Calculated properties

Crystal	System	Method	Remark	Result
Li on Ta's site in amorphous Cu50Ta50	mean over sites	PBEsol on r2SCAN geometries	not checked against measurements; a learned potential made the glass; only 1 site gave a value; sites were chosen for an easy hop of the host's atom	impurity–vacancy binding energy with a neighboring V_Ta (positive values mean attraction) 0.34 eV
Zn on Ta's site in amorphous Ni50Ta50	mean over sites	RPBE on r2SCAN geometries	not checked against measurements; a learned potential made the glass; only 2 sites gave a value; sites were chosen for an easy hop of the host's atom	impurity–vacancy binding energy with a neighboring V_Ta (positive values mean attraction) -0.02 eV; E<sub>m</sub> (hop into adjacent Ta vacancy) 0.20 eV